Calculations on Sn4SbTe2 (R-3m) with r2SCAN meta-GGA yield a ħω_p (minimum over directions) of 1.03 eV, a largest principal value of the plasma frequency tensor of 1.71 eV, a plasma frequency ωp along a of 1.71 eV, a Drude plasma frequency for E ∥ b of 1.71 eV, a plasma frequency for light polarized along c of 1.03 eV and a root mean square Fermi velocity of 3.32 10⁵ m/s.
With r²SCAN+rVV10, we obtain for the (001) surface of HfZr4Ti2TcSe16 (C2/m) a surface energy per unit area of 0.2 J/m2.
With r²SCAN+rVV10, we obtain for TaMoTe3I (No. 59) an E_form of -0.3 eV per atom.
Calculations on BiSbClF7 (No. 2) with HSE06 hybrid DFT yield an average volume per atom of 17 Å^3/atom.
Calculations on SrSn3O7 (P-1) with r2SCAN meta-GGA yield a density ρ of 6.71 g/cm³, an energy relative to the most stable decomposition products of 131 meV/atom and an E_coh per atom of 4.88 eV per atom.
Calculations on Y5Cu4Bi3(01-12) (No. 164) with r2SCAN meta-GGA yield a work function Φ of 3.9 eV.
Calculations on SrZrTiO5 (C2/c) with r2SCAN meta-GGA yield an E_form of -3.5 eV per atom.
Calculations on Sr3PbSe4 (No. 221) (carriers: holes) with HSE06 with spin-orbit coupling where it matters, at 300 K yield a hole density-of-states effective mass (HSE06) of 0.13 m_0.
Calculations on 4Hb-TaS2 with r²SCAN+rVV10 (remark: the magnetic order is undecided) yield a maximum on-site magnetic moment of 0.26 Bohr magnetons, a saturation magnetization of 0.00 T and a spin polarization ratio at the Fermi energy (absolute value) of 0.00 %.
With r2SCAN meta-GGA, we obtain for CaFe2O4-type NaCrTiO4 an energy advantage of parallel spin alignment over the best alternative arrangement of -8 meV per magnetic atom.
Calculations on Cs3RbTlAl3S8 (No. 5) with r2SCAN meta-GGA yield an average volume per atom of 32 Å^3/atom.
With r2SCAN meta-GGA, we obtain for Ti30WMo6N39 (No. 1) a compression modulus of 290 GPa.